Simulation summary

* CuNCO (space group Cmcm), at 8 GPa: GLLB-SC electron effective mass 0.56 m_e
* ordered Hf$_{0.5}$Zr$_{0.5}$Si (space group P4/mmm), +2% uniaxial strain along [100]: r2SCAN meta-GGA volume 19.5 Å³/atom
* YNiIn5 (space group P4/mmm): DFT-LDA density of states within about 0.2 eV of the Fermi level 0.464 states/eV per atom
* beta-plumbous oxide (space group Pbcm), -1.6% uniaxial strain along [001]: r²SCAN+D3(BJ) (remark: doubtful) hole mass (harmonic mean over directions) 2.398 m_e
* Y$_{3}$AuZn$_{2}$Al$_{3}$ (space group P-62m): DFT (PBEsol) volume 19.8 Å³/atom
* Hg$_{2}$Mg$_{3}$SSe$_{4}$ (space group R3m): HSE06 hybrid DFT density 5.088 g/cm³, mean distance to the nearest neighbour 2.564 Å, lattice constant a 4.241 Å, lattice constant c 51.66 Å, mean distance from the Mg site to its 4 nearest neighbours 2.571 Å
* HfVSe$_{3}$Te (space group P3m1): rVV10 density 6.591 g/cm³, mean distance to the nearest neighbour 2.653 Å, lattice constant a 3.708 Å, lattice constant c 12.57 Å, mean distance from the V site to its 6 nearest neighbours 2.660 Å
* PbHgSeTe (space group P2/m): r2SCAN meta-GGA calculated band gap 0.00 eV
* HfZrTi$_{2}$Pd$_{4}$Cu$_{4}$Ga$_{4}$ (space group I-42m): PET-OMat-S (machine-learned potential) formation energy -0.48 eV/atom
* BaAg$_{2}$IrF$_{8}$ (space group P2/m): optPBE-vdW (remark: doubtful: it includes the strain energy of another functional's geometry) formation energy -2.06 eV/atom
* Eu$_{2}$O$_{2}$Te (space group P-3m1): DFT (PBEsol) magnetic moment 2.51 μB/atom
* Mo$_{3}$Au (space group Pm-3n): PET-OMat-S (machine-learned potential) shear modulus (Hill average) 49.98 GPa, Young's modulus (Hill average) 139.9 GPa, elastic constant C11 382.6 GPa, elastic constant C12 156.3 GPa, elastic constant C44 26.84 GPa, Poisson's ratio (Hill average) 0.399
* CsZnP (space group P-6m2), -2.4% uniaxial strain along [1-100]: r2SCAN meta-GGA (remark: doubtful) hole mass (harmonic mean over directions) 0.276 m_e
* PbCdSe$_{2}$ (space group P4/mmm): optB86b-vdW (remark: doubtful: it includes the strain energy of another functional's geometry) formation energy -0.21 eV/atom
* MgHgZn2Se2S2 (space group Cm): HISS+SOC calculated band gap 2.32 eV
* NaAlSe$_{2}$ (space group I-42d): HSEsol calculated band gap 3.51 eV
* C$_{18}$H$_{4}$F$_{4}$N$_{4}$S$_{4}$ (space group P-1): HSE06+D3 calculated smallest direct gap 2.308 eV, hole mass (harmonic mean over directions) 2.950 m_e
* Y2TiIrSi2 (space group P-4m2): DFT-LDA density of states within about 0.2 eV of the Fermi level 1.144 states/eV per atom, largest spin moment on one atom 0.000 μB
* Al$_{7}$P$_{4}$Sb$_{3}$ (space group R3m): r2SCAN meta-GGA volume 24.1 Å³/atom
* Ni$_{4}$ZnGaN$_{2}$ (space group P-6m2): r2SCAN meta-GGA elastic constant C33 273.4 GPa, elastic constant C44 83.15 GPa, Poisson's ratio (Hill average) 0.322, longitudinal speed of sound in a polycrystal 5.763 km/s, transverse speed of sound in a polycrystal 2.956 km/s, elastic Debye temperature 450.5 K
* PbZn$_{3}$S$_{2}$Se$_{2}$ (space group Pmm2): DFT (PBEsol) (remark: without LO-TO splitting) highest zone-center phonon 295 cm-1
* Ir2Pd2CoNi3Si4 (space group Fmm2), Fmm2 order: r2SCAN meta-GGA density of states within about 0.4 eV of the Fermi level 0.491 states/eV per atom
* rock-salt RbF (space group Fm-3m), +2% uniaxial strain along [001]: DFT (PBEsol) calculated smallest direct gap 5.649 eV [measured: unstrained RbF (rock salt, Fm-3m): band gap = 10.3 eV (mostly low-temperature values)]
* LiNbRhIn (space group F-43m): rSCAN electron effective mass 0.32 m_e
* NaLi$_{3}$H$_{4}$Se$_{4}$ (space group P2): MS2 (remark: doubtful: it includes the strain energy of another functional's geometry) formation energy -0.69 eV/atom
* CoTi$_{2}$Cu$_{2}$ (space group P-3m1): EAM (force field) elastic constant C44 36.49 GPa, Poisson's ratio (Hill average) 0.359, longitudinal speed of sound in a polycrystal 4.885 km/s, transverse speed of sound in a polycrystal 2.290 km/s, elastic Debye temperature 315.6 K
* MoReIrGe (space group F-43m), on the lattice of MoMnIrGe: PET-OMat-S (machine-learned potential) shear modulus (Hill average) 25.76 GPa, Young's modulus (Hill average) 75.35 GPa, elastic constant C11 345.1 GPa, elastic constant C12 330.9 GPa, elastic constant C44 56.23 GPa, Poisson's ratio (Hill average) 0.463
* BiNi$_{2}$GaO$_{6}$ (space group R3): HSE06 hybrid DFT volume 10.6 Å³/atom
* MnAu5 (space group Cmmm): HSE06 hybrid DFT formation energy -0.18 eV/atom
* Tl$_{2}$YBiS$_{4}$ (space group Imma): DFT (PBEsol) density of states within about 0.4 eV of the Fermi level 0.272 states/eV per atom, energy relative to the P2/m order with 46% unlike pairs 116.5 meV/atom
* Ba$_{2}$CdN$_{2}$ (space group I4/mmm): WC calculated band gap 0.37 eV
* Sc2Hg3Sb4 (space group P-43m), +1.2% uniaxial strain along [110]: vdW-DF2 electron effective mass 0.40 m_e